Computed values

wurtzite GaN alloyed with Ca and Hf at 4.17% and 4.17% of the cation sites, respectively (relaxed lattice parameters and positions (zero stress), one Ga44Ca2Hf2N48 SQS, no configurational averaging) was studied in DFT-HSE06 (remark: not checked against measurements), where its static permittivity perpendicular to c (at fixed strain) equals 9.57 and its static permittivity along c (at fixed strain) equals 10.96.

Within r2SCAN+rVV10, wurtzite AlN with Ca on 16.7% of the cation sites and Ti on 16.7% of the cation sites ((0001) film at -3% biaxial strain, one quasi-random Al32Ca8Ti8N48 cell) (remark: not checked against measurements) is found to have a static permittivity perpendicular to c (at fixed strain) of 9.87 and a static permittivity along c (at fixed strain) of 11.92.

Within r2SCAN+rVV10, wz-Ga0.75Sc0.25N with O impurities on 12.5% of anion lattice sites, compensated by vacancies on 4.17% of cation lattice sites (relaxed lattice parameters and positions (zero stress), one Ga34Sc12N42O6 SQS, no configurational averaging) (remark: not checked against measurements) is found to have a static permittivity perpendicular to c (at fixed strain) of 9.92 and a static permittivity along c (at fixed strain) of 12.29.

wurtzite Ga0.75Sc0.25N with Y on 16.7% of the cation sites (stress-free, one quasi-random Ga28Sc12Y8N48 cell) was studied in DFT-PBEsol (remark: not checked against measurements), where its static permittivity perpendicular to c (at fixed strain) equals 12.09 and its static permittivity along c (at fixed strain) equals 16.47.

wurtzite ZnO with Mg on 16.7% of the cation sites ((0001) film at 0% biaxial strain, one quasi-random Zn40Mg8O48 cell) was studied in r2SCAN+rVV10 (remark: not checked against measurements), where its static permittivity perpendicular to c (at fixed strain) equals 7.92 and its static permittivity along c (at fixed strain) equals 8.80.

wurtzite AlN with Mg on 6.25% of the cation sites and Mo on 2.08% of the cation sites (stress-free, one quasi-random Al44Mg3MoN48 cell) was studied in DFT-PBEsol, where its static permittivity perpendicular to c (at fixed strain) equals 8.81 and its static permittivity along c (at fixed strain) equals 10.95.

Within DFT (LDA), wurtzite AlN alloyed with Mg and Si at 8.33% and 8.33% of the cation sites, respectively ((0001) film, +3% epitaxial strain, one Al40Mg4Si4N48 SQS supercell) (remark: not checked against measurements) is found to have a static permittivity perpendicular to c (at fixed strain) of 8.88 and a static permittivity along c (at fixed strain) of 10.50.

Within r2SCAN+rVV10, wurtzite AlN with Ca on 8.33% of the cation sites and Zr on 8.33% of the cation sites ((0001) film at -1% biaxial strain, one quasi-random Al40Ca4Zr4N48 cell) (remark: not checked against measurements) is found to have a static permittivity perpendicular to c (at fixed strain) of 8.89 and a static permittivity along c (at fixed strain) of 11.01.

Within DFT (LDA), indium-doped wurtzite AlN (8.33% of cation sites) ((0001) film, -1% epitaxial strain, one Al44In4N48 SQS supercell) (remark: not checked against measurements) is found to have a static permittivity perpendicular to c (at fixed strain) of 8.22 and a static permittivity along c (at fixed strain) of 9.63.

yttrium-doped wurtzite Al0.67Sc0.33N (16.7% of cation sites) ((0001) film, -2% epitaxial strain, one Al24Sc16Y8N48 SQS supercell) was studied in DFT (LDA) (remark: not checked against measurements), where its static permittivity perpendicular to c (at fixed strain) equals 10.91 and its static permittivity along c (at fixed strain) equals 14.88.

Within DFT-PBEsol, wurtzite Al0.75Sc0.25N with Mg on 12.5% of the cation sites and compensating vacancies on 4.17% of the N sites (stress-free, one quasi-random Al30Sc12Mg6N46 cell) is found to have a static permittivity perpendicular to c (at fixed strain) of 10.00 and a static permittivity along c (at fixed strain) of 14.54.

indium-doped wurtzite Ga0.75Sc0.25N (4.17% of cation sites) (relaxed lattice parameters and positions (zero stress), one Ga34Sc12In2N48 SQS, no configurational averaging) was studied in DFT-HSE06 (remark: not checked against measurements), where its static permittivity perpendicular to c (at fixed strain) equals 10.14 and its static permittivity along c (at fixed strain) equals 12.19.

wurtzite AlN alloyed with Ca and Hf at 16.7% and 16.7% of the cation sites, respectively ((0001) film, -3% epitaxial strain, one Al32Ca8Hf8N48 SQS supercell) was studied in DFT-r2SCAN (remark: not checked against measurements), where its static permittivity perpendicular to c (at fixed strain) equals 9.55 and its static permittivity along c (at fixed strain) equals 11.38.

Within DFT-PBEsol, scandium-doped wurtzite GaN (33.3% of cation sites) ((0001) film, -1% epitaxial strain, one Ga32Sc16N48 SQS supercell) (remark: not checked against measurements) is found to have a static permittivity perpendicular to c (at fixed strain) of 11.07 and a static permittivity along c (at fixed strain) of 13.24.

lanthanum-doped wurtzite Al0.83Sc0.17N (2.08% of cation sites) (relaxed lattice parameters and positions (zero stress), one Al39Sc8LaN48 SQS, no configurational averaging) was studied in DFT-HSE06, where its static permittivity perpendicular to c (at fixed strain) equals 8.91 and its static permittivity along c (at fixed strain) equals 11.20.

wurtzite AlN alloyed with Be and Sn at 4.17% and 4.17% of the cation sites, respectively (relaxed lattice parameters and positions (zero stress), one Al44Be2Sn2N48 SQS, no configurational averaging) was studied in DFT (LDA), where its static permittivity perpendicular to c (at fixed strain) equals 8.40 and its static permittivity along c (at fixed strain) equals 9.90.

Within DFT-PBEsol, wurtzite AlN alloyed with Sr and Ti at 25% and 25% of the cation sites, respectively (relaxed lattice parameters and positions (zero stress), one Al24Sr12Ti12N48 SQS, no configurational averaging) is found to have a static permittivity perpendicular to c (at fixed strain) of 12.96 and a static permittivity along c (at fixed strain) of 16.12.

Within r2SCAN+rVV10, wurtzite AlN alloyed with Zn and Hf at 25% and 25% of the cation sites, respectively (relaxed lattice parameters and positions (zero stress), one Al24Zn12Hf12N48 SQS, no configurational averaging) is found to have a static permittivity perpendicular to c (at fixed strain) of 10.31 and a static permittivity along c (at fixed strain) of 16.75.

wurtzite-type ZnO substituted with lithium on 8.33% of the cation sites and compensating oxygen vacancies on 4.17% of the oxygen sites (relaxed lattice parameters and positions (zero stress), one Zn44Li4O46 SQS, no configurational averaging) was studied in DFT (LDA) (remark: not checked against measurements), where its static permittivity perpendicular to c (at fixed strain) equals 8.84 and its static permittivity along c (at fixed strain) equals 9.71.

magnesium-doped wurtzite ZnO (33.3% of cation sites) ((0001) film, +1% epitaxial strain, one Zn32Mg16O48 SQS supercell) was studied in r2SCAN+rVV10 (remark: not checked against measurements), where its static permittivity perpendicular to c (at fixed strain) equals 7.39 and its static permittivity along c (at fixed strain) equals 8.54.

Within r2SCAN+rVV10, zinc-doped wurtzite BeO (4.17% of cation sites) (relaxed lattice parameters and positions (zero stress), one Be46Zn2O48 SQS, no configurational averaging) (remark: not checked against measurements) is found to have a static permittivity perpendicular to c (at fixed strain) of 6.86, a static permittivity along c (at fixed strain) of 7.62, an optical permittivity perpendicular to c of 3.00 and an optical permittivity along c of 3.06.

Within DFT (LDA), wurtzite GaN alloyed with Zn and Nb at 16.7% and 8.33% of the cation sites, respectively (relaxed lattice parameters and positions (zero stress), one Ga36Zn8Nb4N48 SQS, no configurational averaging) (remark: not checked against measurements) is found to have a static permittivity perpendicular to c (at fixed strain) of 11.22 and a static permittivity along c (at fixed strain) of 12.68.

Within DFT (LDA), wurtzite AlN alloyed with Zn and Ti at 8.33% and 8.33% of the cation sites, respectively (relaxed lattice parameters and positions (zero stress), one Al40Zn4Ti4N48 SQS, no configurational averaging) is found to have a static permittivity perpendicular to c (at fixed strain) of 9.12 and a static permittivity along c (at fixed strain) of 12.01.

w-AlN:La with La at 8.33% of cation sites, located in every other (0001) cation plane (Al44La4N48 supercell, zero stress) was studied in DFT (LDA), where its static permittivity perpendicular to c (at fixed strain) equals 9.92 and its static permittivity along c (at fixed strain) equals 11.03.

wurtzite AlN alloyed with Ca and Si at 16.7% and 16.7% of the cation sites, respectively ((0001) film, +1% epitaxial strain, one Al32Ca8Si8N48 SQS supercell) was studied in DFT-PBEsol (remark: not checked against measurements), where its static permittivity perpendicular to c (at fixed strain) equals 9.95 and its static permittivity along c (at fixed strain) equals 11.50.

Within DFT (LDA), lanthanum-doped wurtzite Al0.67Sc0.33N (2.08% of cation sites) (relaxed lattice parameters and positions (zero stress), one Al31Sc16LaN48 SQS, no configurational averaging) is found to have a static permittivity perpendicular to c (at fixed strain) of 10.30 and a static permittivity along c (at fixed strain) of 14.32.

wurtzite Al0.75Sc0.25N with Zn on 8.33% of the cation sites and Si on 8.33% of the cation sites (stress-free, one quasi-random Al28Sc12Si4Zn4N48 cell) was studied in DFT-r2SCAN, where its static permittivity perpendicular to c (at fixed strain) equals 9.57 and its static permittivity along c (at fixed strain) equals 12.75.

Within DFT-PBEsol, yttrium-doped wurtzite GaN (16.7% of cation sites) ((0001) film, +2% epitaxial strain, one Ga40Y8N48 SQS supercell) (remark: not checked against measurements) is found to have a static permittivity perpendicular to c (at fixed strain) of 11.82 and a static permittivity along c (at fixed strain) of 14.23.

Within DFT-PBEsol, wurtzite Al0.75Sc0.25N with substitutional Mg (4.17% of cations) and substitutional O (4.17% of anions) (relaxed lattice parameters and positions (zero stress), one Al34Sc12Mg2N46O2 SQS, no configurational averaging) is found to have a static permittivity perpendicular to c (at fixed strain) of 9.56 and a static permittivity along c (at fixed strain) of 13.00.

wurtzite Al0.75Sc0.25N with Ca on 8.33% of the cation sites and Hf on 8.33% of the cation sites (stress-free, one quasi-random Al28Sc12Hf4Ca4N48 cell) was studied in DFT (LDA), where its static permittivity perpendicular to c (at fixed strain) equals 10.25 and its static permittivity along c (at fixed strain) equals 15.39.

wurtzite AlN alloyed with Mg and Hf at 16.7% and 16.7% of the cation sites, respectively ((0001) film, 0% epitaxial strain, one Al32Mg8Hf8N48 SQS supercell) was studied in DFT-PBEsol (remark: not checked against measurements), where its static permittivity perpendicular to c (at fixed strain) equals 9.48 and its static permittivity along c (at fixed strain) equals 12.79.

wurtzite AlN alloyed with Mg and Zr at 25% and 25% of the cation sites, respectively (relaxed lattice parameters and positions (zero stress), one Al24Mg12Zr12N48 SQS, no configurational averaging) was studied in DFT-HSE06, where its static permittivity perpendicular to c (at fixed strain) equals 9.93 and its static permittivity along c (at fixed strain) equals 16.05.